Relaxed structures from a DFT study of CH3 adsorbed on Ir(111) precovered with 2.9 CH2CHCH2 per nm²

They can include metastable forms and reference structures, such as a clean host or a free molecule. Learned potentials proposed many of the starting structures, and made any amorphous part.

A slab (C10H18Ir96), relaxed in rev-vdW-DF2 with the first 64 atoms held:
124
Lattice="10.9144 0 0 -5.4572 9.4522 0 0 0 27.5" pbc="T T F"
Ir 1.364 0.788 6
Ir 4.093 0.788 6
Ir 6.822 0.788 6
Ir 9.55 0.788 6
Ir 0 3.151 6
Ir 2.729 3.151 6
Ir 5.457 3.151 6
Ir 8.186 3.151 6
Ir -1.364 5.514 6
Ir 1.364 5.514 6
Ir 4.093 5.514 6
Ir 6.822 5.514 6
Ir -2.729 7.877 6
Ir 0 7.877 6
Ir 2.729 7.877 6
Ir 5.457 7.877 6
Ir 0 0 8.228
Ir 2.729 0 8.228
Ir 5.457 0 8.228
Ir 8.186 0 8.228
Ir -1.364 2.363 8.228
Ir 1.364 2.363 8.228
Ir 4.093 2.363 8.228
Ir 6.822 2.363 8.228
Ir -2.729 4.726 8.228
Ir 0 4.726 8.228
Ir 2.729 4.726 8.228
Ir 5.457 4.726 8.228
Ir -4.093 7.089 8.228
Ir -1.364 7.089 8.228
Ir 1.364 7.089 8.228
Ir 4.093 7.089 8.228
Ir 0 1.575 10.456
Ir 2.729 1.575 10.456
Ir 5.457 1.575 10.456
Ir 8.186 1.575 10.456
Ir -1.364 3.938 10.456
Ir 1.364 3.938 10.456
Ir 4.093 3.938 10.456
Ir 6.822 3.938 10.456
Ir -2.729 6.301 10.456
Ir 0 6.301 10.456
Ir 2.729 6.301 10.456
Ir 5.457 6.301 10.456
Ir -4.093 8.665 10.456
Ir -1.364 8.665 10.456
Ir 1.364 8.665 10.456
Ir 4.093 8.665 10.456
Ir 1.364 0.788 12.684
Ir 4.093 0.788 12.684
Ir 6.822 0.788 12.684
Ir 9.55 0.788 12.684
Ir 0 3.151 12.684
Ir 2.729 3.151 12.684
Ir 5.457 3.151 12.684
Ir 8.186 3.151 12.684
Ir -1.364 5.514 12.684
Ir 1.364 5.514 12.684
Ir 4.093 5.514 12.684
Ir 6.822 5.514 12.684
Ir -2.729 7.877 12.684
Ir 0 7.877 12.684
Ir 2.729 7.877 12.684
Ir 5.457 7.877 12.684
Ir 2.723 0.004 14.884
Ir 6.834 2.346 14.898
Ir 9.557 2.345 14.906
Ir 1.37 2.365 14.913
Ir 4.114 2.359 14.925
Ir -2.721 4.735 14.912
Ir 0.018 4.727 14.888
Ir 2.736 4.718 14.925
Ir 5.46 4.723 14.888
Ir -4.086 7.097 14.906
Ir -1.363 7.089 14.895
Ir 1.384 7.101 14.936
Ir 4.095 7.088 14.912
Ir -5.455 9.447 14.927
Ir 0.019 9.447 14.933
Ir 2.739 9.434 14.92
Ir 2.753 1.575 17.041
Ir -0.028 6.302 17.038
Ir 5.493 6.273 17.028
Ir 8.239 1.583 17.056
Ir -1.362 3.927 17.056
Ir 4.145 3.938 17.146
Ir 6.848 3.933 17.053
Ir 1.324 3.957 17.147
Ir -1.404 8.655 17.052
Ir 0.034 1.602 17.163
Ir 5.451 1.577 17.166
Ir -2.717 6.292 17.221
Ir 2.756 6.259 17.17
Ir 1.361 8.627 17.211
Ir 4.111 8.618 17.155
Ir -4.083 8.675 17.18
C 0.527 1.151 19.19
C 3.947 4.461 19.199
C 1.473 4.6 19.181
C 2.756 5.361 19.164
C 4.716 8.477 19.195
C -4.851 9.116 19.172
C 6.731 0.531 19.285
C 5.596 1.431 19.292
C -2.68 6.241 19.34
H 7.725 0.992 19.404
C 1.195 8.561 19.362
H 1.474 1.625 19.49
H 0.607 5.208 19.486
H 4.737 7.431 19.537
H 4.861 4.947 19.571
H 4.668 1.002 19.692
H 5.816 2.427 19.693
H 3.77 3.52 19.746
H -2.111 5.365 19.684
H 7.207 6.173 19.726
H -2.208 7.156 19.729
H 0.233 8.137 19.67
H -0.305 1.563 19.789
H 1.503 3.676 19.782
H 2.809 6.244 19.826
H 2.063 8.041 19.77
H -4.079 8.656 19.813
H 3.978 9.048 19.786

A slab (C10H18Ir96), relaxed in rev-vdW-DF2 with the first 64 atoms held:
124
Lattice="10.9144 0 0 -5.4572 9.4522 0 0 0 27.5" pbc="T T F"
Ir 1.364 0.788 6
Ir 4.093 0.788 6
Ir 6.822 0.788 6
Ir 9.55 0.788 6
Ir 0 3.151 6
Ir 2.729 3.151 6
Ir 5.457 3.151 6
Ir 8.186 3.151 6
Ir -1.364 5.514 6
Ir 1.364 5.514 6
Ir 4.093 5.514 6
Ir 6.822 5.514 6
Ir -2.729 7.877 6
Ir 0 7.877 6
Ir 2.729 7.877 6
Ir 5.457 7.877 6
Ir 0 0 8.228
Ir 2.729 0 8.228
Ir 5.457 0 8.228
Ir 8.186 0 8.228
Ir -1.364 2.363 8.228
Ir 1.364 2.363 8.228
Ir 4.093 2.363 8.228
Ir 6.822 2.363 8.228
Ir -2.729 4.726 8.228
Ir 0 4.726 8.228
Ir 2.729 4.726 8.228
Ir 5.457 4.726 8.228
Ir -4.093 7.089 8.228
Ir -1.364 7.089 8.228
Ir 1.364 7.089 8.228
Ir 4.093 7.089 8.228
Ir 0 1.575 10.456
Ir 2.729 1.575 10.456
Ir 5.457 1.575 10.456
Ir 8.186 1.575 10.456
Ir -1.364 3.938 10.456
Ir 1.364 3.938 10.456
Ir 4.093 3.938 10.456
Ir 6.822 3.938 10.456
Ir -2.729 6.301 10.456
Ir 0 6.301 10.456
Ir 2.729 6.301 10.456
Ir 5.457 6.301 10.456
Ir -4.093 8.665 10.456
Ir -1.364 8.665 10.456
Ir 1.364 8.665 10.456
Ir 4.093 8.665 10.456
Ir 1.364 0.788 12.684
Ir 4.093 0.788 12.684
Ir 6.822 0.788 12.684
Ir 9.55 0.788 12.684
Ir 0 3.151 12.684
Ir 2.729 3.151 12.684
Ir 5.457 3.151 12.684
Ir 8.186 3.151 12.684
Ir -1.364 5.514 12.684
Ir 1.364 5.514 12.684
Ir 4.093 5.514 12.684
Ir 6.822 5.514 12.684
Ir -2.729 7.877 12.684
Ir 0 7.877 12.684
Ir 2.729 7.877 12.684
Ir 5.457 7.877 12.684
Ir -1.349 2.343 14.895
Ir 1.358 2.346 14.904
Ir 4.093 2.374 14.902
Ir 6.832 2.352 14.88
Ir -2.723 4.739 14.898
Ir 0.007 4.735 14.879
Ir 2.745 4.73 14.919
Ir 5.445 4.722 14.892
Ir -4.085 7.08 14.897
Ir -1.366 7.1 14.93
Ir 1.374 7.099 14.923
Ir 4.086 7.09 14.923
Ir -2.712 9.443 14.901
Ir 0.003 9.428 14.925
Ir 2.742 9.428 14.919
Ir 5.457 9.447 14.927
Ir 2.738 1.573 17.033
Ir 5.483 1.596 17.038
Ir 8.169 1.599 17.041
Ir 1.338 3.93 17.044
Ir 6.839 3.908 17.044
Ir 0.007 6.248 17.048
Ir 5.491 6.298 17.033
Ir -4.06 8.633 17.047
Ir -1.345 3.932 17.051
Ir -2.738 6.261 17.202
Ir 2.718 6.28 17.175
Ir 1.377 8.684 17.162
Ir 4.127 8.651 17.165
Ir 0.02 1.585 17.283
Ir 4.117 3.915 17.278
Ir -1.363 8.67 17.285
C 0.953 8.767 19.248
C 4.414 9.028 19.248
C 10.093 1.034 19.286
C 4.079 4.943 19.281
C 2.926 5.862 19.256
C -2.921 5.967 19.301
C -0.434 8.273 19.29
C 0.455 1.654 19.405
C 3.986 3.527 19.406
C -1.588 9.099 19.4
H 9.211 1.652 19.5
H 7.417 5.055 19.524
H 5.055 5.402 19.486
H -0.548 7.21 19.525
H 6.517 0.352 19.601
H 4.011 0.706 19.63
H 1.998 5.401 19.624
H 5.28 8.452 19.609
H 1.315 1.031 19.671
H 3.021 3.092 19.682
H 0.504 2.683 19.77
H 4.859 2.978 19.769
H -1.929 5.843 19.759
H -3.442 6.822 19.759
H 3.138 6.799 19.782
H 1.64 8.097 19.774
H -2.506 8.665 19.801
H 3.502 8.738 19.781

A slab (C10H18Ir96), relaxed in rev-vdW-DF2 with the first 64 atoms held:
124
Lattice="10.9144 0 0 -5.4572 9.4522 0 0 0 27.5" pbc="T T F"
Ir 1.364 0.788 6
Ir 4.093 0.788 6
Ir 6.822 0.788 6
Ir 9.55 0.788 6
Ir 0 3.151 6
Ir 2.729 3.151 6
Ir 5.457 3.151 6
Ir 8.186 3.151 6
Ir -1.364 5.514 6
Ir 1.364 5.514 6
Ir 4.093 5.514 6
Ir 6.822 5.514 6
Ir -2.729 7.877 6
Ir 0 7.877 6
Ir 2.729 7.877 6
Ir 5.457 7.877 6
Ir 0 0 8.228
Ir 2.729 0 8.228
Ir 5.457 0 8.228
Ir 8.186 0 8.228
Ir -1.364 2.363 8.228
Ir 1.364 2.363 8.228
Ir 4.093 2.363 8.228
Ir 6.822 2.363 8.228
Ir -2.729 4.726 8.228
Ir 0 4.726 8.228
Ir 2.729 4.726 8.228
Ir 5.457 4.726 8.228
Ir -4.093 7.089 8.228
Ir -1.364 7.089 8.228
Ir 1.364 7.089 8.228
Ir 4.093 7.089 8.228
Ir 0 1.575 10.456
Ir 2.729 1.575 10.456
Ir 5.457 1.575 10.456
Ir 8.186 1.575 10.456
Ir -1.364 3.938 10.456
Ir 1.364 3.938 10.456
Ir 4.093 3.938 10.456
Ir 6.822 3.938 10.456
Ir -2.729 6.301 10.456
Ir 0 6.301 10.456
Ir 2.729 6.301 10.456
Ir 5.457 6.301 10.456
Ir -4.093 8.665 10.456
Ir -1.364 8.665 10.456
Ir 1.364 8.665 10.456
Ir 4.093 8.665 10.456
Ir 1.364 0.788 12.684
Ir 4.093 0.788 12.684
Ir 6.822 0.788 12.684
Ir 9.55 0.788 12.684
Ir 0 3.151 12.684
Ir 2.729 3.151 12.684
Ir 5.457 3.151 12.684
Ir 8.186 3.151 12.684
Ir -1.364 5.514 12.684
Ir 1.364 5.514 12.684
Ir 4.093 5.514 12.684
Ir 6.822 5.514 12.684
Ir -2.729 7.877 12.684
Ir 0 7.877 12.684
Ir 2.729 7.877 12.684
Ir 5.457 7.877 12.684
Ir 0 0.007 14.934
Ir 2.74 0 14.892
Ir 5.456 0.006 14.925
Ir -1.355 2.355 14.888
Ir 1.367 2.363 14.929
Ir 4.112 2.371 14.892
Ir 6.823 2.364 14.927
Ir 0.009 4.719 14.892
Ir 2.725 4.72 14.947
Ir 5.468 4.73 14.913
Ir 8.181 4.703 14.928
Ir -1.354 7.099 14.906
Ir 1.377 7.086 14.889
Ir 4.1 7.08 14.918
Ir 6.818 7.079 14.889
Ir 2.737 9.443 14.884
Ir 8.224 1.533 17.048
Ir -1.362 3.947 17.049
Ir 4.101 3.952 17.048
Ir -2.705 6.301 17.049
Ir 0.009 6.301 17.048
Ir -4.036 8.661 17.037
Ir 1.376 8.668 17.041
Ir 2.775 1.556 17.051
Ir 5.512 6.328 17.139
Ir 0.017 1.54 17.184
Ir 5.474 1.565 17.161
Ir 1.403 3.937 17.192
Ir 2.698 6.324 17.159
Ir -1.357 8.646 17.219
Ir 4.09 8.648 17.183
Ir 6.855 3.929 17.29
C 2.922 6.88 19.207
C 5.392 6.964 19.178
C 4.128 7.759 19.168
C 0.074 1.638 19.326
C 5.622 1.922 19.256
C 0.166 3.073 19.284
C 5.901 3.367 19.28
C 1.381 3.834 19.336
C -1.377 8.473 19.332
H -0.772 3.644 19.38
C 7.208 3.921 19.416
H 5.044 4.025 19.475
H 6.275 7.553 19.473
H 2.017 7.385 19.577
H -1.741 7.478 19.63
H 0.958 1.115 19.71
H 10.044 1.244 19.714
H 6.44 1.31 19.662
H 4.662 1.662 19.718
H 8.011 3.236 19.704
H 2.264 3.302 19.71
H 1.276 4.85 19.726
H -0.362 8.617 19.73
H 7.319 4.938 19.802
H 3.09 5.944 19.765
H 5.334 6.054 19.801
H 4.102 8.643 19.829
H -2.048 9.236 19.756

A slab (C10H18Ir96), relaxed in rev-vdW-DF2 with the first 64 atoms held:
124
Lattice="10.9144 0 0 -5.4572 9.4522 0 0 0 27.5" pbc="T T F"
Ir 1.364 0.788 6
Ir 4.093 0.788 6
Ir 6.822 0.788 6
Ir 9.55 0.788 6
Ir 0 3.151 6
Ir 2.729 3.151 6
Ir 5.457 3.151 6
Ir 8.186 3.151 6
Ir -1.364 5.514 6
Ir 1.364 5.514 6
Ir 4.093 5.514 6
Ir 6.822 5.514 6
Ir -2.729 7.877 6
Ir 0 7.877 6
Ir 2.729 7.877 6
Ir 5.457 7.877 6
Ir 0 0 8.228
Ir 2.729 0 8.228
Ir 5.457 0 8.228
Ir 8.186 0 8.228
Ir -1.364 2.363 8.228
Ir 1.364 2.363 8.228
Ir 4.093 2.363 8.228
Ir 6.822 2.363 8.228
Ir -2.729 4.726 8.228
Ir 0 4.726 8.228
Ir 2.729 4.726 8.228
Ir 5.457 4.726 8.228
Ir -4.093 7.089 8.228
Ir -1.364 7.089 8.228
Ir 1.364 7.089 8.228
Ir 4.093 7.089 8.228
Ir 0 1.575 10.456
Ir 2.729 1.575 10.456
Ir 5.457 1.575 10.456
Ir 8.186 1.575 10.456
Ir -1.364 3.938 10.456
Ir 1.364 3.938 10.456
Ir 4.093 3.938 10.456
Ir 6.822 3.938 10.456
Ir -2.729 6.301 10.456
Ir 0 6.301 10.456
Ir 2.729 6.301 10.456
Ir 5.457 6.301 10.456
Ir -4.093 8.665 10.456
Ir -1.364 8.665 10.456
Ir 1.364 8.665 10.456
Ir 4.093 8.665 10.456
Ir 1.364 0.788 12.684
Ir 4.093 0.788 12.684
Ir 6.822 0.788 12.684
Ir 9.55 0.788 12.684
Ir 0 3.151 12.684
Ir 2.729 3.151 12.684
Ir 5.457 3.151 12.684
Ir 8.186 3.151 12.684
Ir -1.364 5.514 12.684
Ir 1.364 5.514 12.684
Ir 4.093 5.514 12.684
Ir 6.822 5.514 12.684
Ir -2.729 7.877 12.684
Ir 0 7.877 12.684
Ir 2.729 7.877 12.684
Ir 5.457 7.877 12.684
Ir 5.465 0.005 14.94
Ir -1.341 2.342 14.919
Ir 1.368 2.349 14.9
Ir 4.109 2.364 14.925
Ir 6.822 2.357 14.89
Ir -2.73 4.729 14.917
Ir 0.014 4.733 14.889
Ir 2.751 4.726 14.93
Ir 5.462 4.725 14.889
Ir -4.076 7.09 14.93
Ir -1.359 7.08 14.918
Ir 1.358 7.089 14.922
Ir 4.092 7.086 14.887
Ir -5.441 9.447 14.911
Ir -2.722 9.437 14.898
Ir 2.727 9.443 14.888
Ir 2.741 1.549 17.043
Ir -1.361 3.92 17.047
Ir 1.362 3.906 17.034
Ir 5.441 6.307 17.049
Ir 4.09 8.649 17.03
Ir 8.2 1.571 17.051
Ir 6.848 3.942 17.052
Ir 0.002 6.249 17.147
Ir -1.365 8.651 17.062
Ir 5.468 1.545 17.186
Ir 4.074 3.959 17.188
Ir -2.725 6.279 17.2
Ir 2.734 6.321 17.189
Ir -4.073 8.66 17.171
Ir 1.4 8.677 17.152
Ir -0.003 1.583 17.316
C 0.627 6.026 19.179
C 1.931 6.749 19.175
C 1.732 8.228 19.207
C 0.067 0.575 19.306
C 5.449 1.69 19.323
C 5.37 3.126 19.265
H 6.322 3.679 19.348
C 4.16 3.897 19.333
C -2.769 6.134 19.314
C -4.297 9.036 19.263
C 0.25 1.982 19.428
H 9.985 0.179 19.534
H 0.711 4.969 19.476
H -2.199 5.255 19.649
H 2.595 8.783 19.601
H 4.566 1.18 19.728
H 6.395 1.297 19.707
H 1.249 2.359 19.669
H 3.286 3.377 19.739
H 4.276 4.919 19.707
H 7.106 6.038 19.662
H -2.327 7.042 19.749
H -4.566 8.086 19.739
H 0.814 8.528 19.738
H -3.346 9.421 19.661
H -0.572 2.591 19.813
H 2.718 6.35 19.838
H -0.16 6.518 19.774

A slab (C10H18Ir96), relaxed in rev-vdW-DF2 with the first 64 atoms held:
124
Lattice="10.9144 0 0 -5.4572 9.4522 0 0 0 27.5" pbc="T T F"
Ir 1.364 0.788 6
Ir 4.093 0.788 6
Ir 6.822 0.788 6
Ir 9.55 0.788 6
Ir 0 3.151 6
Ir 2.729 3.151 6
Ir 5.457 3.151 6
Ir 8.186 3.151 6
Ir -1.364 5.514 6
Ir 1.364 5.514 6
Ir 4.093 5.514 6
Ir 6.822 5.514 6
Ir -2.729 7.877 6
Ir 0 7.877 6
Ir 2.729 7.877 6
Ir 5.457 7.877 6
Ir 0 0 8.228
Ir 2.729 0 8.228
Ir 5.457 0 8.228
Ir 8.186 0 8.228
Ir -1.364 2.363 8.228
Ir 1.364 2.363 8.228
Ir 4.093 2.363 8.228
Ir 6.822 2.363 8.228
Ir -2.729 4.726 8.228
Ir 0 4.726 8.228
Ir 2.729 4.726 8.228
Ir 5.457 4.726 8.228
Ir -4.093 7.089 8.228
Ir -1.364 7.089 8.228
Ir 1.364 7.089 8.228
Ir 4.093 7.089 8.228
Ir 0 1.575 10.456
Ir 2.729 1.575 10.456
Ir 5.457 1.575 10.456
Ir 8.186 1.575 10.456
Ir -1.364 3.938 10.456
Ir 1.364 3.938 10.456
Ir 4.093 3.938 10.456
Ir 6.822 3.938 10.456
Ir -2.729 6.301 10.456
Ir 0 6.301 10.456
Ir 2.729 6.301 10.456
Ir 5.457 6.301 10.456
Ir -4.093 8.665 10.456
Ir -1.364 8.665 10.456
Ir 1.364 8.665 10.456
Ir 4.093 8.665 10.456
Ir 1.364 0.788 12.684
Ir 4.093 0.788 12.684
Ir 6.822 0.788 12.684
Ir 9.55 0.788 12.684
Ir 0 3.151 12.684
Ir 2.729 3.151 12.684
Ir 5.457 3.151 12.684
Ir 8.186 3.151 12.684
Ir -1.364 5.514 12.684
Ir 1.364 5.514 12.684
Ir 4.093 5.514 12.684
Ir 6.822 5.514 12.684
Ir -2.729 7.877 12.684
Ir 0 7.877 12.684
Ir 2.729 7.877 12.684
Ir 5.457 7.877 12.684
Ir 2.733 -0.001 14.889
Ir 5.479 0.004 14.901
Ir 8.206 0.004 14.917
Ir -1.359 2.355 14.904
Ir 1.378 2.362 14.925
Ir 4.105 2.357 14.908
Ir 6.834 2.358 14.935
Ir 0.005 4.717 14.889
Ir 2.735 4.726 14.915
Ir 5.461 4.72 14.906
Ir 8.175 4.72 14.914
Ir -1.37 7.076 14.92
Ir 1.383 7.095 14.898
Ir 4.103 7.087 14.936
Ir 6.818 7.071 14.908
Ir -5.453 9.449 14.912
Ir 4.081 3.917 17.034
Ir -1.353 3.959 17.027
Ir -4.049 8.639 17.026
Ir 0.02 6.314 17.056
Ir -1.333 8.656 17.057
Ir 1.381 8.659 17.06
Ir 2.747 1.527 17.152
Ir 0.034 1.582 17.159
Ir 5.435 1.563 17.162
Ir 8.236 1.582 17.152
Ir 6.819 3.92 17.183
Ir 1.335 3.964 17.155
Ir -2.711 6.301 17.213
Ir 2.716 6.276 17.161
Ir 5.451 6.292 17.182
Ir 4.131 8.682 17.158
C 2.127 1.351 19.186
C 0.785 2.006 19.158
C 5.595 2.167 19.2
C 8.07 2.154 19.198
C 6.836 2.99 19.174
C 0.887 3.496 19.19
C 3.33 6.089 19.195
C 4.664 6.751 19.176
C 4.561 8.238 19.2
C -2.548 6.36 19.327
H 2.102 0.299 19.51
H 4.71 2.734 19.521
H 8.961 2.699 19.539
H -0.034 3.998 19.523
H 3.38 5.036 19.506
H 5.481 8.735 19.539
H -1.647 6.919 19.621
H -2.479 5.34 19.731
H 5.677 1.231 19.779
H 7.963 1.214 19.766
H 0.005 1.554 19.797
H 2.879 1.896 19.781
H 1.74 3.872 19.78
H 6.837 3.891 19.813
H 5.44 6.299 19.818
H 2.56 6.621 19.78
H -3.43 6.86 19.752
H 3.695 8.618 19.77

A slab (C9H15Ir96), relaxed in rev-vdW-DF2 with the first 64 atoms held:
120
Lattice="10.9144 0 0 -5.4572 9.4522 0 0 0 27.5" pbc="T T F"
Ir 1.364 0.788 6
Ir 4.093 0.788 6
Ir 6.822 0.788 6
Ir 9.55 0.788 6
Ir 0 3.151 6
Ir 2.729 3.151 6
Ir 5.457 3.151 6
Ir 8.186 3.151 6
Ir -1.364 5.514 6
Ir 1.364 5.514 6
Ir 4.093 5.514 6
Ir 6.822 5.514 6
Ir -2.729 7.877 6
Ir 0 7.877 6
Ir 2.729 7.877 6
Ir 5.457 7.877 6
Ir 0 0 8.228
Ir 2.729 0 8.228
Ir 5.457 0 8.228
Ir 8.186 0 8.228
Ir -1.364 2.363 8.228
Ir 1.364 2.363 8.228
Ir 4.093 2.363 8.228
Ir 6.822 2.363 8.228
Ir -2.729 4.726 8.228
Ir 0 4.726 8.228
Ir 2.729 4.726 8.228
Ir 5.457 4.726 8.228
Ir -4.093 7.089 8.228
Ir -1.364 7.089 8.228
Ir 1.364 7.089 8.228
Ir 4.093 7.089 8.228
Ir 0 1.575 10.456
Ir 2.729 1.575 10.456
Ir 5.457 1.575 10.456
Ir 8.186 1.575 10.456
Ir -1.364 3.938 10.456
Ir 1.364 3.938 10.456
Ir 4.093 3.938 10.456
Ir 6.822 3.938 10.456
Ir -2.729 6.301 10.456
Ir 0 6.301 10.456
Ir 2.729 6.301 10.456
Ir 5.457 6.301 10.456
Ir -4.093 8.665 10.456
Ir -1.364 8.665 10.456
Ir 1.364 8.665 10.456
Ir 4.093 8.665 10.456
Ir 1.364 0.788 12.684
Ir 4.093 0.788 12.684
Ir 6.822 0.788 12.684
Ir 9.55 0.788 12.684
Ir 0 3.151 12.684
Ir 2.729 3.151 12.684
Ir 5.457 3.151 12.684
Ir 8.186 3.151 12.684
Ir -1.364 5.514 12.684
Ir 1.364 5.514 12.684
Ir 4.093 5.514 12.684
Ir 6.822 5.514 12.684
Ir -2.729 7.877 12.684
Ir 0 7.877 12.684
Ir 2.729 7.877 12.684
Ir 5.457 7.877 12.684
Ir 5.469 0.01 14.936
Ir -1.338 2.339 14.923
Ir 1.369 2.35 14.904
Ir 4.108 2.366 14.927
Ir 6.817 2.356 14.893
Ir 0.02 4.731 14.894
Ir 2.753 4.727 14.938
Ir 5.456 4.723 14.896
Ir 8.183 4.715 14.905
Ir -4.088 7.097 14.906
Ir -1.347 7.091 14.896
Ir 1.364 7.088 14.922
Ir 4.087 7.085 14.891
Ir -5.442 9.449 14.911
Ir -2.723 9.445 14.899
Ir 2.729 9.445 14.892
Ir 2.74 1.551 17.045
Ir 1.362 3.907 17.04
Ir 4.092 8.649 17.034
Ir 8.2 1.575 17.056
Ir -1.37 3.934 17.059
Ir 6.862 3.961 17.065
Ir -2.72 6.292 17.067
Ir 5.461 6.313 17.056
Ir -1.361 8.641 17.062
Ir 5.466 1.55 17.171
Ir 4.078 3.962 17.205
Ir -0.019 6.252 17.158
Ir 2.724 6.325 17.197
Ir -4.062 8.642 17.176
Ir 1.399 8.681 17.152
Ir -0.002 1.579 17.317
C 0.594 6.034 19.191
C 1.897 6.76 19.182
C 1.705 8.239 19.211
C 0.092 0.528 19.308
C 5.436 1.736 19.301
C 5.328 3.176 19.263
H 6.271 3.747 19.347
C -4.251 9.013 19.27
C 0.238 1.939 19.436
C 4.11 3.922 19.354
H 10.017 0.107 19.522
H 0.679 4.978 19.488
H 2.567 8.791 19.61
H 4.564 1.212 19.712
H 6.387 1.363 19.694
H 1.226 2.338 19.685
H 3.24 3.385 19.749
H 4.205 4.946 19.724
H 0.784 8.546 19.731
H -3.305 9.422 19.653
H -0.6 2.525 19.823
H 2.685 6.36 19.845
H -0.199 6.523 19.782
H -4.49 8.055 19.75
